First-principles data

crystal	space group	case	theory	remark	result
amorphous Al₂O₃ with 7.2 F/nm²	-	ligand transfer F* + Sn(acac)2 → acac* + SnF(acac), which hands acac to a top Al atom (originally bonded to 2 O and 2 F), 1.11 nm² surface cell	r2SCAN+rVV10	one patch of a glass that a learned potential made; the surface is metastable, as it has a lower form	ZPE correction to E_a (from the adsorbed state) -0.01 eV; zero-point energy correction to the transition-state energy, relative to the separated reactants 0.00 eV; zero-point energy change upon adsorption prior to reaction 0.01 eV; zero-point correction to ΔE_r, non-interacting reactants to non-interacting products 0.01 eV
tetragonal rutile SnO₂	-	Mg_Sn center, q = -2	r2SCAN meta-GGA	-	nearest-neighbor Mg–O distance (2 O atoms) 2.08 angstrom; Mg–O stretching force constant for the 2 nearest O neighbors 2.3 eV/Å²; Mg–O distance (3rd to 6th nearest O atoms) 2.09 angstrom; k_stretch(Mg–O) for the 3rd–6th nearest O 2.0 eV/Å²
amorphous gallium-zinc oxide (5:1 Ga:Zn)	-	Zn atom (neighbours O at 1.92, 1.94, 2.03 and 2.08 Å; nearest metal Ga at 3.07 Å), no defects, quench #2	r2SCAN meta-GGA	not checked against measurements; a learned potential made the glass	initial-state Zn 1s core-level shift (CLS) from the mean Zn binding energy in the defect-free film -0.14 eV
pristine W(110)	-	reaction Mo(CO)6 → Mo(CO)5* + CO* at a full inhibitor layer of acetylacetone (enol) (bound by Hacac → C5H7O2* + ½ H2; 2.7 per nm²), 10 Pa gas pressure, 1.48 nm² cell	transition-state theory on rev-vdW-DF2//r2SCAN+rVV10	not checked against measurements; from a constrained structure, not a true saddle; other bonds change too; the inhibitors move aside, over an unknown barrier; the product can fall back, so it assumes a further step that takes 1 s; the top may be a constrained point on the way into the layer; with estimated vibrations	log10 of the net turnover frequency in s⁻¹ at 150 °C, neglecting competing reactions -25.3; log10 of the net turnover frequency in s⁻¹ at 250 °C, neglecting competing reactions -21.0; log10 of the net turnover frequency in s⁻¹ at 350 °C, neglecting competing reactions -19.7
β-Si₃N₄(0001) bearing 6.0 NH₂ groups and 6.0 NH groups per nm²	-	reaction N-Ta(NtBu)(NEt2)2* + NH3 → N-Ta(NtBu)(NH2)(NEt2)* + HNEt2 (co-reactant's ligand exchange; following N-H* + Ta(NtBu)(NEt2)3 → N-Ta(NtBu)(NEt2)2* + HNEt2; the grafted Ta is bonded to one NH of the surface), 1.50 nm² surface cell	HSE06-D3(BJ)//r2SCAN+rVV10	r2SCAN+rVV10 missed its lab check on barriers	ΔE‡ (from the adsorbed state) 1.07 eV; E_TS relative to separated reactants 0.55 eV; reverse activation energy from the adsorbed products 0.36 eV; energetic span of the reaction path, desorption included (largest rise from any state to a later one) 1.07 eV
SiO2 on Si(001) under 1.5% biaxial compression	-	Si atom (bonded to 4 O at 1.61 to 1.62 Å; 5.9 Å into the amorphous SiO2 from the interface) in a stack	r2SCAN ΔSCF on HSE06 geometries	atoms' shifts narrowly missed their lab check; one small model of the interface; the frozen core made Si's shifts 12% too large in test molecules; includes this model's interface dipole	Si 2p BE shift (reference: mean Si⁰ peak position inside the Si layer) 4.26 eV
gas-phase ion-pair formation e⁻ + TiEtCl → TiCl⁻ + C2H5⁺ + e⁻	-	-	B2GP-PLYP-D3(BJ)//ωB97X-D3(BJ)	not checked against measurements	thermodynamic energy threshold E_thr at 0 K 9.48 eV
HNMe2 adsorbed on bare amorphous InGaZnO4	-	coverage 0.86 per nm², intact	r2SCAN+rVV10	one small patch, and a learned potential made the glass	surface deformation energy 0.29 eV; molecular deformation energy on adsorption 0.03 eV; interaction energy of the deformed adsorbate and surface -2.25 eV; dispersion component of the adsorption energy from the nonlocal correlation functional -0.26 eV
alpha-TiAu	-	crystal structure from r2SCAN	r2SCAN + spin-orbit coupling	-	ρ₀λ product along a (constant mean free path approximation) 11.2 ×10⁻¹⁶ Ω m²; ρλ along the c axis at constant λ 31.2 ×10⁻¹⁶ Ω m²; ratio λ/⟨σ⟩ of mean free path to direction-averaged conductivity (constant λ) 14.2 ×10⁻¹⁶ Ω m²
Mg-substituted wurtzite ZnO (50% cation-site substitution)	-	film orientation (0001), +2% biaxial strain, single quasi-random Zn₂₄Mg₂₄O₄₈ supercell, mono-domain	r2SCAN+rVV10	this method missed its lab check	out-of-plane d33,f of a substrate-clamped film 16.82 pm/V
Ta substituting for W in amorphous W₂N	-	averaged over sites	PBEsol on r2SCAN geometries	not checked against measurements; a learned potential made the glass; some hops don't start from their lowest state; sites were chosen for an easy hop of the host's atom	ΔE‡ for the hop into a neighboring W vacancy 1.23 eV
the reaction SiH3F* → SiH2F* + H* on Mo(110)	-	-	harmonic transition-state theory on r2SCAN+rVV10//rev-vdW-DF2	the same calculation in rev-vdW-DF2 missed its lab check on barriers; it probably has a faster way to split	decadic logarithm of the forward rate coefficient in s⁻¹ at 200 °C 12.8; decadic logarithm of the forward rate coefficient in s⁻¹ at 300 °C 12.8; decadic logarithm of the forward rate coefficient in s⁻¹ at 400 °C 12.8; log10(k_rev/s⁻¹) at 300 °C, per site at unit coverages 8.3; log₁₀ of the surface reaction probability per collision from the gas phase at 300 °C 0.0
V_O in an amorphous-HfO₂ stack between TaN(001) electrodes	-	1.9 Å from the outermost atomic plane of the electrode at interface 2, coordinated by 2 Hf and 1 Ta, 8.0×10¹³ cm⁻²	HSE06 hybrid DFT	one site in one model; the defect moves or rebonds away from this site; includes a wider rearrangement of the stack; not checked against measurements	defect formation energy for electrons exchanged with the electrode Fermi level, with respect to O₂ molecules 5.35 eV; O scavenging energy with the electrode interior taking up this site's O interstitially (negative = energy gain) 4.82 eV; oxygen scavenging energy of this site, with the O filling an existing N vacancy of the electrode (negative = favorable) 3.82 eV; segregation energy of this site's O to the nearer interface (negative = segregation favored) 1.21 eV
hydrogen-terminated silicon (100)-(2×1) with one hydrogen atom at each end of every dimer	-	band of the rock of CH3 bonded to N (the 3rd highest in wavenumber of 3 such; 4 modes per cell) at the reacting site after the step Si-H* + HfCp(NMe2)3 → Si-Hf(C5H5)(NMe2)2* + HNMe2, cell area 1.2 nm²	rev-vdW-DF2	not checked against measurements; the product may have lower forms	out-of-plane IR intensity per cell 1.1 km/mol
Sb on S's site in free-standing monolayer 2H-MoS2	-	-	dielectric-dependent range-separated hybrid r2SCAN	such values missed their lab check	(+1/0) CTL above the VBM 0.34 eV; (+1/0) CTL below the CBM 2.42 eV; position of the +1/0 defect transition level relative to E_vac -6.32 eV; (0/-1) CTL above the VBM 1.26 eV; (0/-1) CTL below the CBM 1.50 eV; position of the 0/-1 defect transition level relative to E_vac -5.40 eV
adsorbed CHF₃ on unpassivated Ge(100) with a p(2×2) buckled-dimer reconstruction	-	non-dissociative adsorption, θ = 0.78 nm⁻²	ωB97M-V//r2SCAN+rVV10	the same calculation in r2SCAN+rVV10 missed its lab check	adsorbate binding energy E_b (more negative = stronger binding) -0.30 eV
Pd₂Si	P6̄2m	O at a vacancy trap on the Si sublattice, the lowest of the inequivalent Si sites, O next to 1 Si, host Si displaced off the lattice sites, including the vacancy's formation, O taken from O2 gas, removed Si referred to the pure element	r2SCAN meta-GGA	not checked against measurements	solution energy without ZPE correction 1.12 eV; ZPE-corrected solution energy 1.13 eV
SO₂ on NH-terminated TiN(111), with 1 ML NH in the next-layer N sites	-	non-dissociative adsorption, θ = 1.08 nm⁻²	r2SCAN+rVV10	an idealized termination	surface deformation energy 0.05 eV; molecular deformation energy on adsorption 0.09 eV; interaction energy of the deformed adsorbate and surface -0.90 eV; dispersion component of the adsorption energy from the nonlocal correlation functional -0.17 eV; change in zero-point vibrational energy on adsorption 0.01 eV; maximum harmonic frequency of the adsorbate 1211 cm-1
first activated complex formed as H₂SO₄ splits the aluminum–oxygen bond of Al(OH)₂(H₂O)-OAl(OH)₂(H₂O) (a cluster mimicking Al₂O₃) in aqueous solution	-	3 further explicit waters, etchant at 1 mol/L, its parts already together, a path on which the metal first binds the new group; at this point: Al-O forms	ωB97M-V/SMD//B3LYP-D4	-	Wiberg bond index of the Al–O bond to the leaving group 0.44; IAO partial charge of the central Al 1.55 e; intrinsic atomic orbital (IAO) charge of the departing oxygen -0.91 e; Wiberg bond order of the Al–O bond being formed 0.09
a free-standing (011) film of 8 cation layers cut from polar orthorhombic (Pca21) HfO2	-	polar axis c, at +3% biaxial strain, bare, faces named by its polarization as cut	r2SCAN on r2SCAN+rVV10 geometries	not checked against measurements; the film left that phase as it relaxed, and what it became depends on the search	surface excess energy per unit area, averaged over both sides and referenced to the equally strained crystal 1.511 J/m^2; energy above the unstrained bulk P21/c phase 581.6 meV per cation; vacuum level (VL) offset of the +P face with respect to the −P face 0.00 eV
elementary step CH₃CHCH₂* → CH₂CHCH₂* + H* at the Al/Ni-terminated (110) surface of NiAl	-	-	RPBE//rev-vdW-DF2	not checked against measurements	surface reaction energy ΔE, each adsorbate in its own cell 0.37 eV
amorphous In-Ga-Zn-O (In:Ga:Zn = 5:1:3)	-	O atom (of those within 4 Å) whose 1s level changes most at an O vacancy (charge +2)	r2SCAN with half a core hole	such values missed their lab check; a learned potential made the glass; some sites aren't minima in HSE06; some sites include a lasting rearrangement of the glass	site-averaged O K-edge XANES centroid (16 sites, range 528–548 eV, broadening 1 eV, aligned to the experimental ZnO peak) 538.50 eV; minimum over 16 sites of the intensity-weighted mean energy of the O K-edge absorption in the 528–548 eV range, with 1 eV broadening and calibration to the measured ZnO peak 538.01 eV; highest O K-edge XAS centroid among 16 sites (528–548 eV window, 1 eV broadening, aligned to the experimental peak of ZnO) 538.99 eV; 1σ width of the distribution of O K-edge spectral centroids over 16 absorbing sites 0.31 eV; E_centroid (O K-edge XAS, 528–548 eV, 1 eV broadening, calibrated to expt. ZnO peak, avg. of the 3 sites bonded to 2 In + 2 Zn) 538.55 eV; E_centroid (O K-edge XAS, 528–548 eV, 1 eV broadening, calibrated to expt. ZnO peak, avg. of the 4 sites bonded to 3 In + 1 Zn) 538.28 eV
perovskite SrTiO3 with 1 Ba for Sr in 4 formula units	-	(111) film at -2% biaxial strain, space group Pm, pseudocubic axes a ≤ b ≤ c, single domain at 0 K and fixed strain	DFT-LDA	the same calculation in r2SCAN+rVV10 missed its lab check; functionals disagree on how polar it is; for one orientation of the dopants; the cell is polar, so this may be a frozen ferroelectric's response; omits the quantum motion that keeps real SrTiO3 non-polar	lowest principal value of the static dielectric constant κ 214; second-largest eigenvalue of the total (electronic + ionic) dielectric tensor 238; max. principal static k-value 401
the gas-phase dissociative ionization e⁻ + NbO(NH2)2 → NbO(NH2) + NH2⁺ + 2 e⁻	-	-	B2GP-PLYP-D3(BJ)//ωB97X-D3(BJ)	not checked against measurements	thermodynamic energy threshold E_thr at 0 K 15.64 eV
gaseous Ge(NMe2)3	-	name: tris(dimethylamido)germanium	ωB97M-V//ωB97X-D3(BJ)	-	contribution of nitrogen 2p atomic orbitals to the molecular orbital holding the excess electron in the relaxed anion 36 %; contribution of germanium 4p atomic orbitals to the molecular orbital holding the excess electron in the relaxed anion 32 %; contribution of germanium 4s atomic orbitals to the molecular orbital holding the excess electron in the relaxed anion 16 %; contribution of hydrogen 1s atomic orbitals to the molecular orbital holding the excess electron in the relaxed anion 8 %; root-mean-square radius of the excess electron's orbital at the optimized anion geometry 2.1 angstrom
amorphous In-Ga-Zn oxide (In:Ga:Zn = 1:3:6)	-	O atom (bonded to 4 Zn at 1.91 to 2.21 Å), defect-free, quenched sample 1	LAK on r2SCAN geometries	such values missed their lab check; a learned potential made the glass	¹⁷O C_Q 2.99 MHz
amorphous In-Zn oxide (In:Zn = 1:1)	-	O atom (bonded to 3 In and 1 Zn; 3.65 Å from the defect) at an O vacancy holding one H (charge -1; as H on metal; the missing O was bonded to 4 In; nearest metals In at 1.9 Å, In at 2.1 Å, In at 2.3 Å, In at 2.6 Å and Zn at 3.1 Å)	r2SCAN meta-GGA	not checked against measurements; a learned potential made the glass; it may ionize in a larger cell; metals trap two of the electrons, and in HSE06 such forms are almost never as stable as charge +1; without the cell's charged background, about 0.2 eV higher per unit of positive charge; with the core hole its sign may differ	initial-state O 1s core-level shift (CLS) from the mean O binding energy in the defect-free film -0.13 eV; initial-state ΔBE(O 1s) vs. the same atom without the defect -0.38 eV
interstitial H in amorphous In-Ga oxide (In:Ga = 2:1)	-	180-atom sample no. 3	r2SCAN meta-GGA	a learned potential made the glass; not checked against measurements; the RPA puts such levels lower in energy; the trap may ionise in a larger cell	E_CBM − ε(+1/-1), each charge state in its own ground-state site -0.94 eV
single gas-phase pair of neutral Ga and Pd atoms	-	most stable electronic state found	scalar-relativistic r2SCAN	-	energy spacing of the two most stable electronic configurations identified at an interatomic distance of 0.4 Å 0.95 eV; energy spacing of the two most stable electronic configurations identified at an interatomic distance of 0.5 Å 0.38 eV; energy spacing of the two most stable electronic configurations identified at an interatomic distance of 0.7 Å 0.85 eV; energy spacing of the two most stable electronic configurations identified at an interatomic distance of 0.8 Å 0.12 eV; energy spacing of the two most stable electronic configurations identified at an interatomic distance of 0.9 Å 0.36 eV; energy spacing of the two most stable electronic configurations identified at an interatomic distance of 1 Å 0.14 eV
I atom loss from gaseous SiHClBrI to form SiHClBr	-	-	PBE0-D3(BJ)//ωB97X-D3(BJ)	not checked against measurements	BDE(0 K) 3.07 eV
ionizing electron–Lu(OH)₂ collision producing Lu(OH) + OH⁺ + 2e in the gas phase	-	-	B2GP-PLYP-D3(BJ)//ωB97X-D3(BJ)	not checked against measurements	thermodynamic energy threshold E_thr at 0 K 17.41 eV
adsorbed HfCl₄ on clean InP(110)	-	non-dissociative adsorption, θ = 0.68 nm⁻²	RPA@PBEsol//r2SCAN+rVV10	not checked against measurements	adsorbate binding energy E_b (more negative = stronger binding) -1.30 eV